1. Ta2VB2 (space group P4/mbm): DFT (r2SCAN) shear modulus 210 GPa, Young's modulus (Y) 503 GPa
2. Mo5Ge3 (space group I4/mcm): DFT (r2SCAN) shear modulus 106 GPa, Young's modulus (Y) 276 GPa
3. Gd2W2O9 (space group P2_1/c): DFT (r2SCAN) shear modulus 59 GPa, Young's modulus (Y) 153 GPa
4. CsBi (space group P2_12_12_1): r²SCAN+rVV10 shear modulus 4 GPa, Young's modulus (Y) 12 GPa
5. Gd2SiB (space group Amm2): DFT (r2SCAN) shear modulus 72 GPa, Young's modulus (Y) 171 GPa
6. TlBaLaSc2Se2S4 (space group P-1): DFT (r2SCAN) shear modulus 28 GPa, Young's modulus (Y) 72 GPa
7. AlSi2P (space group R3m): r²SCAN+rVV10 shear modulus 58 GPa, Young's modulus (Y) 144 GPa
8. NH4AlGeO4 (space group I-4): DFT (r2SCAN) shear modulus 30 GPa, Young's modulus (Y) 78 GPa
9. CsYCd2Te4 (space group C2/m): r²SCAN+rVV10 shear modulus 13 GPa, Young's modulus (Y) 31 GPa
10. monoclinic lanthanum vanadate: DFT (r2SCAN) shear modulus 43 GPa, Young's modulus (Y) 112 GPa
11. SrLaFeMoO6 (space group P2_1): DFT (r2SCAN) shear modulus 67 GPa, Young's modulus (Y) 177 GPa
12. MgBeTi2V2O8 (space group P21): r²SCAN+U shear modulus 77 GPa, Young's modulus (Y) 200 GPa
13. MgSb2Se2S2 (space group Pnma): DFT (r2SCAN) shear modulus 13 GPa, Young's modulus (Y) 33 GPa
14. CoCuAl3 (space group P3m1): DFT (r2SCAN) shear modulus 93 GPa, Young's modulus (Y) 226 GPa
15. HfAlB4 (space group P6/mmm): DFT (r2SCAN) shear modulus 146 GPa, Young's modulus (Y) 357 GPa
16. Zr3W3Sb4Te10 (space group R3m): r²SCAN+rVV10 shear modulus 65 GPa, Young's modulus (Y) 160 GPa
17. B2AsP (space group R3m): r²SCAN+rVV10 shear modulus 154 GPa, Young's modulus (Y) 348 GPa
18. Al9Sb5Te6 (space group Pmm2): r²SCAN+rVV10 shear modulus 18 GPa, Young's modulus (Y) 46 GPa
19. HoScHg (space group Pnma): DFT (PBEsol) shear modulus 36 GPa, Young's modulus (Y) 93 GPa
20. CdZn3Mn4S8 (space group P1): DFT (r2SCAN) shear modulus 22 GPa, Young's modulus (Y) 61 GPa
21. Si20C3 (space group Pm-3n): DFT (r2SCAN) shear modulus 61 GPa, Young's modulus (Y) 151 GPa
22. TaIrSn (space group F-43m): r²SCAN+rVV10 shear modulus 85 GPa, Young's modulus (Y) 224 GPa
23. Hf2IrAl3 (space group Ama2): DFT (r2SCAN) shear modulus 99 GPa, Young's modulus (Y) 247 GPa
24. TiGe7O16 (space group P2): DFT (r2SCAN) shear modulus 137 GPa, Young's modulus (Y) 350 GPa